copper (space group Fm-3m, No. 225), substitutional Al-Ru pair (both on Cu sites), supercell of 108 sites, pair distance 2.52 Å, ideal sites 2.53 Å apart, 4 shared host neighbours; r2SCAN; change in the relaxation volume on pairing: 0.2 Å³; largest displacement of a host atom: 0.06 Å; Bader charge of Al: 1.81 e; shortest Al-Cu distance: 2.54 Å; displacement of Al off the lattice site: 0.01 Å; Bader charge of Ru: -0.59 e
wurtzite GaN with 16.7% Gd on the cation sublattice, single-domain (0001) epitaxial film, -3% biaxial strain, alloy modeled by one Ga40Gd8N48 SQS; LDA (remark: not checked against measurements); piezoelectric constant e33: 0.57 C/m²; piezoelectric constant e31: -0.70 C/m²; piezoelectric constant e15: -0.58 C/m²; piezoelectric constant e31,f of a clamped film: -0.92 C/m²
gas-phase electron–YCl3(OH2) collision process yielding the YCl2(OH2)⁺ fragment ion, a neutral Cl atom and 2 free electrons; B2GP-PLYP-D3(BJ)//ωB97X-D3(BJ) (remark: not checked against measurements); thermochemical threshold energy at 0 K: 11.28 eV
rutile (titanium dioxide), tungsten substituting for titanium, charge +1, spin 1/2, about D2h symmetry, nucleus: O with 3 Ti at 1.94 to 1.99 Å, 3.49 Å from the atom with the most spin, mean of 4 alike; r2SCAN on HSE06 geometries; quadrupole coupling eQVzz/h of ¹⁷O: 1.30 MHz; net spin on the atom (in its Voronoi cell): -0.001 electrons
quartz (silica) (space group P3_221, No. 154), fluorine–hydrogen complex (F_i–H_i), charge -1, spin 1/2, about C1 symmetry, nucleus: O with 2 Si at 1.57 to 1.68 Å, 2.43 Å from the atom with the most spin; HSE06 (remark: this charge is never the stable one); isotropic ¹⁷O hyperfine coupling a: -6.90 MHz; axial ¹⁷O hyperfine coupling b (A∥ = a + 2b): -7.99 MHz; quadrupole coupling eQVzz/h of ¹⁷O: -5.29 MHz; field-gradient asymmetry η: 0.73; net spin on the atom (in its Voronoi cell): 0.042 electrons; net s spin on the atom (in its PAW sphere): 0.001 electrons
diamond cubic silicon, substitutional platinum atom, charge -1, spin 1/2, about C1 symmetry, nucleus: Si with 4 Si at 2.35 to 2.38 Å, 3.76 Å from the atom with the most spin; r2SCAN on HSE06 geometries (remark: not the lowest state that a search found; the ground state is unsure); net spin on the atom (in its Voronoi cell): 0.027 electrons
fluorine-doped In2O3 (Ia-3) with [F_O] = 1.9×10²¹ cm⁻³ (4.17% of that sublattice), periodic dopants in charge state q = 0, undoped lattice parameters from r2SCAN, w/o SOC; LAK on r2SCAN geometries (remark: the same calculation in HSE06 missed its lab check); calculated change in the band gap on doping (between the host-like band edges): -0.076 eV
amorphous In-Ga-O with In:Ga = 1:1, Ga atom (bonded to 4 O; to 5 O without the defect; 2.25 Å from the defect) at an O vacancy (charge 0; the missing O was bonded to 2 In and 1 Ga; nearest metals In at 1.6 Å, In at 1.8 Å, Ga at 2.2 Å, Ga at 3.6 Å and Ga at 3.7 Å); LAK on r2SCAN geometries (remark: such values missed their lab check; a learned potential made the glass); quadrupole coupling C_Q of ⁷¹Ga: -16.1 MHz
short-circuited thin-film capacitor of (001)-oriented P4mm BaTiO3 contacted by the SrO planes of two SrRuO3(001) electrodes, 9 cation planes thick, ending in TiO2, cubic perovskite SrRuO3 strained to fit the film, abrupt single-domain model, polarity named as it started; PBEsol with a finer k-mesh on r2SCAN+rVV10 geometries (remark: the same calculation in HSE06 missed its lab check; the film is so thin that its interfaces distort its middle; the film lost most of its polarization as it relaxed); electron barrier (interface that the polarization points away from): 0.56 eV; electron barrier (interface that the polarization points toward): 0.48 eV; hole barrier (interface that the polarization points away from): 1.21 eV; hole barrier (interface that the polarization points toward): 1.29 eV
amorphous SiBCN with 8 at.% H (Si28B24N54C8H10 model), reaction B-N + H2O → B-OH + H-N of one molecule with one B-N bond, at one 1.44 Å bond picked for a low product, with the attacked B bonded to 2 N and 1 C, and the leaving N to 1 H and 2 B at angles of 104° and 114° to the bond; rev-vdW-DF2 on r2SCAN+rVV10 geometries (remark: the same calculation in r2SCAN+rVV10 missed its lab check on reaction energies; the glass is a bond-switching model; this glass's gap and easiest reactions may be those of defects); reaction energy (from the free gas and the empty glass, negative if favourable): -2.18 eV
gaseous SnMe2F, name: fluorodimethyltin; ωB97M-V//ωB97X-D3(BJ); Sn 5p share of the extra electron's orbital in the relaxed anion: 44 %; Sn 5s share of the extra electron's orbital in the relaxed anion: 24 %; C 2p share of the extra electron's orbital in the relaxed anion: 17 %; H 1s share of the extra electron's orbital in the relaxed anion: 5 %; F 2p share of the extra electron's orbital in the relaxed anion: 4 %; root-mean-square radius of the extra electron's orbital in the relaxed anion: 2.0 Å
adsorbate-free Ru(0001), surface Ru atom (bonded to 9 Ru, and to C and Hf of the adsorbate; 0.1 Å above the adsorbate-free surface's top heavy atom) beside reacted HfCp2Me2 (split into C11H13Hf (on Ru) and CH3 (on Ru)), coverage 0.99 × 10¹⁴ cm⁻²; RPBE ΔSCF on r2SCAN+rVV10 geometries (remark: its lab check passed, but had no case like this; other products may be lower); core-level Ru 3d5/2 binding energy (from the Fermi level, calibrated to one measured line): 279.78 eV; core-level Ru 3d5/2 binding-energy shift (relative to the substrate's own line): -0.22 eV
gas-phase reaction SeCl → Se + Cl; a collision-limit estimate on PBE0-D3(BJ) (remark: not checked against measurements); log10 of an upper bound on the high-pressure rate constant in s⁻¹ (200 °C): -15.3; log10 of an upper bound on the high-pressure rate constant in s⁻¹ (300 °C): -10.0; log10 of an upper bound on the high-pressure rate constant in s⁻¹ (400 °C): -6.3
EtOH adsorbed on bare monoclinic HfO2(001), associative (non-dissociative) adsorption at 0.95 nm⁻²; rev-vdW-DF2//r2SCAN+rVV10 (remark: the surface is metastable, as it has a lower form; at best metastable, as a reacted form is lower in r2SCAN+rVV10); adsorption energy (negative if bound): -1.62 eV
initially clean Pt(111) after adsorption of 3.7 Br atoms per nm², reaction Br(g) → Br(surface), 0.80 nm² supercell; rev-vdW-DF2//r2SCAN+rVV10 (remark: r2SCAN+rVV10 missed its lab check; r2SCAN+rVV10's magnetism here may be an artefact); mean reaction energy (from zero up to this coverage): -2.69 eV
amorphous In-Ga-Zn oxide (In:Ga:Zn = 1:1:4), Zn atom (bonded to 4 O; 3.77 Å from the defect) at an O vacancy holding one H (charge +1; as H on metal; the missing O was bonded to 4 Zn; nearest metals Zn at 2.0 Å, Zn at 2.0 Å, Zn at 2.0 Å, Zn at 3.0 Å and Zn at 3.4 Å); LAK on r2SCAN geometries (remark: such values missed their lab check; a learned potential made the glass); quadrupole coupling C_Q of ⁶⁷Zn: 20.6 MHz
dimerized Si0.5Ge0.5(100) (2×1) precovered with one H per dimer atom and loaded with an additional 1.6 HF per nm², recoil ejection of SiF2 from the surface, kick along the outward normal to the group SiF2 as a whole, which has 1 Si-Si and 1 Si-Ge bonds to the surface and whose Si lies 1.45 Å below the highest atom, 1.22 nm² cell at 0 K, one trajectory after a recoil of 4.909 eV; r2SCAN molecular dynamics; kinetic energy of the SiF2 along the normal (at 14.8 fs): 4.02 eV; kinetic energy of the SiF2 along the normal (at 29.8 fs): 2.58 eV; kinetic energy of the SiF2 along the normal (at 52.3 fs): 1.01 eV; kinetic energy of the SiF2 along the normal (at 107.8 fs): 0.06 eV; kinetic energy of the SiF2 along the normal (at 236.8 fs): 0.09 eV; kinetic energy of the SiF2 along the normal (at 341.8 fs): 0.07 eV
breakup of the free negative ion SbHCl⁻ into SbH⁻ and Cl fragments; ωB97M-V//ωB97X-D3(BJ) (remark: not checked against measurements); dissociation energy at 0 K: 3.54 eV
otherwise H-covered GaN(0001), strained by +1.5% in its plane, reaction NH3(g) + CH3* → NH2* + CH4(g) (exchange with a surface group; the molecule's H atom bonds to the surface group's C atom, and the rest of the molecule stays on the surface) at a surface Ga atom, H on three top atoms in four, a neighbouring Ga bears H, 1.08 nm² cell; HSE06-D3(BJ)//r2SCAN+rVV10 (remark: not checked against measurements); activation barrier (from the adsorbed state): 1.57 eV; transition-state energy (relative to the separated reactants): -0.36 eV; reverse barrier (from the adsorbed products): 0.27 eV
one W atom on a free-standing 1H-MoTe2 sheet with an O impurity on one Te site of the upper surface, deposited from above, final relaxed position; r2SCAN+rVV10 (remark: this method missed its lab check); height above the sheet's mid-plane: -0.02 Å
ZrF4(s) (space group C2/c), etch reaction ZrF4(s) + PMe3(g) → ZrF4(PMe3)(g); rev-vdW-DF2//r2SCAN+rVV10 (remark: only r2SCAN+rVV10 has a lab check's verdict); overall reaction energy per atom removed: 1.10 eV
molybdenum (space group Im-3m, No. 229), freestanding 0.63 nm (100) film, 4 atomic layers thick, [001] transport direction, T = 300 K; PBEsol on rescaled r2SCAN geometries (remark: not checked against measurements; functionals differ widely on its moments); ballistic conductance per width: 11.2 G₀/nm; ballistic conductance per cross-sectional area: 1.39 ×10¹⁵ S/m²; ratio to the bulk's ballistic conductance per area: 1.06; ratio to the bulk's conductivity (at the same constant relaxation time): 0.522
the reaction CCCCC* → CCC* + C2* on Ni/Si-terminated NiSi(111); harmonic transition-state theory on rev-vdW-DF2 (remark: this method missed its lab check on barriers); log10 of the backward rate constant in s⁻¹ (300 °C, per site at unit coverages): -1.7
hexagonal lanthanum oxide, lanthanum vacancy defect, M_tot = 1 μ_B at q = 0, M_tot = 0 μ_B at q = -1, metastable state at q = -1; HSE06 (remark: the same atoms are lower as another defect; such barriers missed their lab check, and real ones can be far lower); classical capture barrier from the configuration-coordinate curves (electron capture at charge 0): 1.15 eV
amorphous phase of In-Ga-Zn-O with 1:3:2 cation stoichiometry, O atom (bonded to 1 In, 1 Ga and 2 Zn; 2.79 Å from the defect) at an O vacancy holding one H (charge -1; as H on metal; the missing O was bonded to 1 In, 1 Ga and 1 Zn; nearest metals Zn at 1.5 Å, Ga at 1.6 Å, In at 2.4 Å, Ga at 3.1 Å and Zn at 3.3 Å); HSE06 on r2SCAN geometries (remark: such values missed their lab check; a learned potential made the glass; the structure isn't a minimum in HSE06; metals trap two of the electrons, and in HSE06 such forms are almost never as stable as charge +1); quadrupole coupling C_Q of ¹⁷O: 1.57 MHz
P substituting for Ru at the coincidence interface of RuAl(110) with Ti-terminated TiN(111), one solute atom per 1.64 nm², matched at 13:21 surface cells, rotated by 11.3°, TiN strained by 1.7% and -1.2%; PBEsol (remark: the same calculation in r2SCAN missed its lab check; an idealized interface, with no sites tried inside the TiN; a lower, rearranged form isn't counted; the conductor would break within itself first); Rice-Wang change in the work of separation per solute atom (negative if embrittling) (solute on the RuAl fracture surface): -1.22 eV
gas-phase reaction Hf(CH3O)(MeCp)2(CH3) + Si(NH2)4 → Hf(MeCp)2(CH3)(NH2) + Si(NH2)3(OCH3), second reactant: a molecular model of an amino group; surface modeled: silicon nitride; PW6B95-D3(BJ)//ωB97X-D3(BJ) (remark: not checked against measurements); transition-state enthalpy at 298 K (relative to the separated reactants, singlet path, step 1 of 2): -6.5 kJ/mol
Si4O5N2 in the amorphous state, reaction Si-O + H2O → Si-OH + H-O of one molecule with one Si-O bond, at a typical Si–O–Si linkage of 149°, breaking bond 1.61 Å, target Si bonded to 3 O and 1 N, leaving O to 2 Si; transition-state theory on r2SCAN+rVV10 (remark: not checked against measurements; a learned potential made the glass; no tunnelling or back reaction); log10 of the prefactor in s⁻¹ (including the zero-point term, 25 °C): 12.6; log10 of the rate constant in s⁻¹ (once the molecule is beside the bond, 400 °C): -2.9; log10 of the rate per bond in s⁻¹ (in equilibrium with the gas at 1 bar, 400 °C): -9.5; log10 of the prefactor in s⁻¹ (including the zero-point term, 400 °C): 12.2; log10 of the rate constant in s⁻¹ (once the molecule is beside the bond, 900 °C): 3.4; log10 of the rate per bond in s⁻¹ (in equilibrium with the gas at 1 bar, 900 °C): -3.3
the gas-phase dissociative ionization e⁻ + SnClBr3 → SnClBr2⁺ + Br + 2 e⁻; r2SCAN-D4//ωB97X-D3(BJ) (remark: not checked against measurements); thermochemical threshold energy at 0 K: 11.39 eV
isolated Lu⁰–W⁰ atom pair, unrestricted formalism, lowest electronic state obtained; scalar-relativistic r2SCAN; net number of unpaired spins (1.5 Å apart): 1; net number of unpaired spins (1.6 Å apart): 1; net number of unpaired spins (1.8 Å apart): 3; net number of unpaired spins (2 Å apart): 3
clean RuAl(110) surface, C atom (bonded to H, C and N, and to Ru of the surface) of intact adsorbed pyridine, coverage 1.00 × 10¹⁴ cm⁻²; PBEsol ΔSCF on r2SCAN+rVV10 geometries (remark: not checked against measurements); core-level C 1s binding-energy shift (relative to C bonded to H, N and C in gaseous pyridine, after adding the adsorbate-free surface's work function): -1.55 eV
interstitial O in amorphous In-Ga-Zn oxide (In:Ga:Zn = 1:2:1), at a site where it rests at charge 0 as a peroxide ion, with O bonded to In at 2.11 Å, Zn at 2.11 Å, and O bonded to Ga at 1.85 Å, In at 2.32 Å; HSE06 (remark: a learned potential made the glass; not checked against measurements, and a related check on crystals missed; a single hole may be bound too weakly; one site in one model); effective correlation energy U: -0.65 eV